[r2SCAN+U] Tl2CoVCl6 [Fm-3m]: lead of parallel spins with both orders on one structure = 5.5 meV per magnetic atom, change of the lead of parallel spins for each 1% more volume = 0.00 meV per magnetic atom, excess volume of parallel spins over the opposed order = 0.00 %, size of the moments with parallel spins over that in the opposed order = 1.00